| Crystal | System | Theory | Remark | ¹⁷O quadrupolar coupling constant C_Q [MHz] |
|---|---|---|---|---|
| underdense amorphous InGaZnO$_{4}$ of density 5.24 g/cm³ | O atom (bonded to 2 In and 1 Zn; 3.41 Å from the defect) at an O vacancy holding one H (charge -1; as H on metal; the missing O was bonded to 1 In, 1 Ga and 1 Zn; nearest metals In at 1.5 Å, Ga at 1.7 Å, Zn at 1.9 Å, Zn at 3.4 Å and Zn at 3.4 Å) | HSE06 on r²SCAN geometries | such values missed their lab check; a learned potential made the glass; metals trap two of the electrons, and in HSE06 such forms are almost never as stable as charge +1 | 5.08 |